DFT results

r2SCAN gives BaTiTeO6 in P-31c, No. 163 a bulk modulus B of 97 GPa.